DFT results

Q: What does DFT-PBEsol give for Tl₂BiAsCl₈ (space group Immm, orthorhombic)?
A: The hole effective mass (harmonic mean over directions) is 0.492 mₑ.